Computed values

- monoclinic Hg2Te3Zn in #5, (100)-plane biaxial strain: +2%: PBEsol calculated smallest direct gap 0.753 eV
- rhombohedral PtS8Sn3 in #166, (0001)-plane biaxial strain: +0.8%: GW (G0W0@PBEsol) calculated smallest direct gap 1.740 eV
- rhombohedral MoSTe in #160, +3% biaxial strain in (0001), no Poisson relaxation: PBE+rVV10L calculated smallest direct gap 1.157 eV
- SrZnSe2 in P3m1, at 0.5 GPa: LDA calculated smallest direct gap 0.888 eV
- tetragonal GeO4Si in #109, under uniaxial strain of -1% in the [110] direction: HSE06@PBE calculated smallest direct gap 5.042 eV
- B3 titanium carbide: PBE calculated smallest direct gap 0.416 eV
- monoclinic Ge2SSe7Sn2 in #8: r²SCAN+rVV10 calculated smallest direct gap 0.379 eV
- orthorhombic O8Ti3Zr in #71, +2% biaxial strain in (001), no Poisson relaxation: GFN1-xTB (tight binding) calculated smallest direct gap 1.624 eV